First-principles data

* zinc-blende GaSb [#216], Ga_Sb–Ga_Sb center, most favourable atomic arrangement for each defect charge: HSE06 (remark: the pair may not be bound; it may have changed its form; not checked against measurements) Fermi level above E_V at which the stable charge state changes between -2 and -3, for a hydrostatic volume change of -1.5% 0.662 eV, defect level (-2/-3) above E_v with -2% biaxial strain in the (001) plane, in the energetically preferred orientation 0.693 eV, defect level E(-2/-3) − E_v in the most stable orientation, uniaxially stressed along [110] to -1% strain 0.659 eV
* sinoite (N2OSi2), P_Si–H_i center, most favourable atomic arrangement for each defect charge: HSE06 (remark: not checked against measurements) Fermi level above E_V at which the stable charge state changes between 0 and -2, for a hydrostatic volume change of -1.5% 5.344 eV, Fermi level above E_V at which the stable charge state changes between 0 and -2, for a hydrostatic volume change of +1.5% 5.083 eV, (0/-2) charge transition level above the VBM at -2% biaxial strain in the (001) plane 5.487 eV, (0/-2) charge transition level above the VBM at +2% biaxial strain in the (001) plane 4.974 eV, ε(0/-2) − E_VBM under [100] uniaxial stress at -1% strain 5.244 eV, ε(0/-2) − E_VBM under [100] uniaxial stress at +1% strain 5.167 eV
* sphalerite-type CdTe, W_Cd, most favourable atomic arrangement for each defect charge: HSE06 (remark: not checked against measurements) Fermi level above E_V at which the stable charge state changes between +1 and 0, for a hydrostatic volume change of -1.5% 1.224 eV, Fermi level above E_V at which the stable charge state changes between +1 and 0, for a hydrostatic volume change of +1.5% 1.252 eV, defect level (+1/0) above E_v with -2% biaxial strain in the (001) plane, in the energetically preferred orientation 1.183 eV, defect level (+1/0) above E_v with +2% biaxial strain in the (001) plane, in the energetically preferred orientation 1.108 eV, defect level E(+1/0) − E_v in the most stable orientation, uniaxially stressed along [110] to -1% strain 1.194 eV, defect level E(+1/0) − E_v in the most stable orientation, uniaxially stressed along [110] to +1% strain 1.225 eV
* theta-Al2O3, Hf_Al–Si_Al center, most favourable atomic arrangement for each defect charge: HSE06 (remark: the supercell may bias an open shell's anisotropy; not checked against measurements) Fermi level above E_V at which the stable charge state changes between -1 and -2, for a hydrostatic volume change of -1.5% 6.305 eV, Fermi level above E_V at which the stable charge state changes between -1 and -2, for a hydrostatic volume change of +1.5% 6.244 eV, (-1/-2) charge transition level above the VBM at -2% biaxial strain in the (001) plane 6.299 eV, (-1/-2) charge transition level above the VBM at +2% biaxial strain in the (001) plane 6.228 eV, ε(-1/-2) − E_VBM under [100] uniaxial stress at -1% strain 6.293 eV, ε(-1/-2) − E_VBM under [100] uniaxial stress at +1% strain 6.258 eV
* hexagonal GaN, Cd_Ga–Cd_Ga center, most favourable atomic arrangement for each defect charge: HSE06 (remark: the spin is unsure; not checked against measurements) Fermi level above E_V at which the stable charge state changes between +1 and 0, for a hydrostatic volume change of -1.5% 0.088 eV, Fermi level above E_V at which the stable charge state changes between +1 and 0, for a hydrostatic volume change of +1.5% 0.109 eV, (+1/0) charge transition level above the VBM at -2% biaxial strain in the (001) plane 0.067 eV, (+1/0) charge transition level above the VBM at +2% biaxial strain in the (001) plane 0.038 eV, defect level E(+1/0) − E_v in the most stable orientation, uniaxially stressed along [100] to -1% strain 0.083 eV, defect level E(+1/0) − E_v in the most stable orientation, uniaxially stressed along [100] to +1% strain 0.095 eV
* ordered Hf0.5Zr0.5O2 [#7], Y_Hf–V_O center, ordered phase of the alloy, minimum-energy defect configuration at each q: HSE06 (remark: the supercell may bias an open shell's anisotropy; its two charges lie on unlike sites or axes; not checked against measurements) Fermi level above E_V at which the stable charge state changes between 0 and -1, for a hydrostatic volume change of -1.5% 4.342 eV, Fermi level above E_V at which the stable charge state changes between 0 and -1, for a hydrostatic volume change of +1.5% 4.317 eV, (0/-1) charge transition level above the VBM at -2% biaxial strain in the (001) plane 4.400 eV, (0/-1) charge transition level above the VBM at +2% biaxial strain in the (001) plane 4.254 eV, ε(0/-1) − E_VBM under [100] uniaxial stress at -1% strain 4.311 eV, ε(0/-1) − E_VBM under [100] uniaxial stress at +1% strain 4.345 eV
* alpha-quartz SiO2 [P3221], N on O's site next to S on O's site, in its lowest form at each charge: HSE06 (remark: the supercell may bias an open shell's anisotropy; its two charges lie on unlike sites or axes; not checked against measurements) Fermi level above E_V at which the stable charge state changes between 0 and -1, for a hydrostatic volume change of -1.5% 3.701 eV, Fermi level above E_V at which the stable charge state changes between 0 and -1, for a hydrostatic volume change of +1.5% 3.672 eV, (0/-1) charge transition level above the VBM at -2% biaxial strain in the (001) plane 3.712 eV, (0/-1) charge transition level above the VBM at +2% biaxial strain in the (001) plane 3.645 eV, defect level E(0/-1) − E_v in the most stable orientation, uniaxially stressed along [100] to -1% strain 3.687 eV, defect level E(0/-1) − E_v in the most stable orientation, uniaxially stressed along [100] to +1% strain 3.662 eV